Calculated properties

formula, space group, system, method, remark, result
the reaction N2H4* → 2 NH2* on Rh(111) precovered with 9.9 CO per nm², -, 1.01 nm² cell, optB88-vdW//rev-vdW-DF2, the same calculation in rev-vdW-DF2 missed its lab check on clean surfaces' barriers; any barrier to entering the layer is left out, energy of the transition state relative to the gas-phase reactant -0.82 eV
orthorhombic Ni2Si, No. 62, "freestanding 1.23-nm-thick (100)-oriented thin film, 30-layer slab, Ni-terminated on both sides, outermost Ni–Ni interlayer spacing 0.63 Å before relaxation, transport along [010] at 300 K", RPBE on rescaled r2SCAN geometries, not checked against measurements, ballistic conductance per width 8.46 G₀/nm; ballistic conductance per cross-sectional area 0.521 ×10¹⁵ S/m²; ratio to the bulk's ballistic conductance per area 0.808; ratio to the bulk's conductivity (at the same constant relaxation time) 0.630
"InGaZnO4:B (R3m, 11.1% substitution on the Zn site, [B] = 1.4×10²¹ cm⁻³)", -, "crystalline, separate Ga and Zn layers, periodic dopants (q = 0, site sym. m), undoped r2SCAN cell, w/o SOC", LAK on r2SCAN geometries, "the same calculation in HSE06 missed its lab check; another form is close in energy, and other methods may prefer it", optical effective mass along c (undoped host with as many electrons in rigid bands) 0.518 m_e; optical effective mass perpendicular to c (undoped host with as many electrons in rigid bands) 0.444 m_e
baddeleyite-type HfO2, -, "Ba-Ta pair (BaHf–TaHf), μ_tot(q = 0) = 1 μB, μ_tot(q = -1) = 0 μB, q = -1 in a metastable atomic configuration", r2SCAN + one-dimensional multiphonon theory with HSE06 coupling, "one charge is never the lowest (negative U); such values missed their lab check badly, and real capture can be far faster", direct multiphonon capture cross-section at 300 K (electron capture at charge 0) 2e-24 cm²
the reaction SiClCH3* → CH3* + SiCl* on Si/Ti-terminated Ti5Si3(0001), -, -, optB88-vdW//rev-vdW-DF2, not checked against measurements; the program warned about an electronic state, reaction energy (each species adsorbed separately) -0.15 eV
SiO2 layer on the (111) surface of silicon, -, O atom (bonded to 2 Si at 1.63 to 1.64 Å with an angle of 150°; 0.0 Å from the defect's centre; 4.2 Å into the amorphous SiO2 from the interface) at an O dangling bond (backed by one Si) (charge +1; 4.2 Å into the amorphous SiO2 from the interface) in a stack, r2SCAN ΔSCF on HSE06 geometries, atoms' shifts narrowly missed their lab check; one small model of the interface; atoms move off their sites; the defect has rebonded away from its first site; not converged with the cell's size, core-level O 1s binding-energy shift (relative to the same atom without the defect) -0.30 eV
H-passivated Si(001)-(2×1) with +1.5% biaxial in-plane strain, -, "neutral N atom on Si's site, surface cell area 2.44 nm²", r2SCAN+rVV10, this method missed its lab check, "segregation energy from the ninth atomic layer to the top atomic layer, with that site's H gone to the gas as ½ H2 (negative if favourable) -1.32 eV"
non-crystalline Ga-Zn oxide of metal composition Ga:Zn = 2:1, -, "O atom (bonded to 3 Ga; 3.76 Å from the defect) at interstitial H (charge +1; as a hydroxyl; nearest metals Ga at 2.4 Å, Zn at 2.5 Å, Zn at 2.6 Å, Ga at 2.7 Å and Ga at 3.0 Å)", HSE06 on r2SCAN geometries, such values missed their lab check; a learned potential made the glass; includes a lasting rearrangement of the glass, quadrupole coupling C_Q of ¹⁷O 4.87 MHz
T-phase (P42/nmc) ZrO2 (001) film with 2 layers of metal ions and vacuum on both sides, -, "indexed with a = 3.6 Å, b = 3.6 Å, c = 5.2 Å, coverage of 2 H2O per 26 Å² on each surface", r2SCAN+rVV10, the same calculation in HSE06 missed its lab check; it may have no barrier to the lower form; sensitive to the arrangement of H; only metastable; the k-mesh can miss a band edge, "ionisation energy (from the bulk band edge, face with the higher vacuum level) 6.13 eV; ionisation energy (from the bulk band edge, face with the lower vacuum level) 5.51 eV"
(111)B-oriented GaAs with a clean 2×2 surface, -, "reaction GaCl3(g) → GaCl2* + Cl* (dissociative adsorption) at two atoms of one trimer (bare As and bare As), surface cell area 1.66 nm²", RPBE//r2SCAN+rVV10, r2SCAN+rVV10 missed its lab check on barriers, activation barrier (from the adsorbed state) 1.19 eV; transition-state energy (relative to the separated reactants) 1.22 eV; reverse barrier 0.69 eV
MoOCl4(a) → MoCl4(a) + O(a) on Si-terminated Mo3Si(110) predosed to a coverage of 14.8 H atoms/nm², -, 1.35 nm² surface supercell, rev-vdW-DF2, "the saddle has no imaginary mode on a rigid slab; the layer rearranges into a higher form than its reference, and a lower one may exist; the saddle is mainly another motion than the bond's breaking", Mo-O distance in the transition state (breaking bond) 3.20 Å; net Bader charge on the adsorbate in the transition state -2.63 e; zero-point correction to the forward barrier 0.00 eV
"BCl3/AlN(10-10)-(OH,H) with one OH on every top Al and one H on every top N", -, "molecular adsorption, coverage 1.08 nm⁻²", RPBE-D3//r2SCAN+rVV10, "not checked against measurements; the surface is metastable, as it has a lower form; a bond of the surface opens", adsorption energy (negative if bound) -1.25 eV